DFT results

Crystal & Case & Functional & Remark & Binding energy E$_b$ of the molybdenum 3d5/2 level with respect to the Fermi energy after calibration to one experimental line [eV] & Mo 3d5/2 binding energy shift relative to the substrate peak [eV] \\
\hline
clean Mo(110) surface & surface Mo atom (bonded to 10 Mo, and to O of the adsorbate; 0.4 Å above the adsorbate-free surface's top heavy atom) beside intact adsorbed MoO2Cl2, at a coverage of 0.89/nm² & PBEsol ΔSCF on r²SCAN+rVV10 geometries & its lab check passed, but had no case like this; partly dissociated, with a bond stretched by over 18%; at best metastable, as a reacted form is lower & 228.24 & 0.34 \\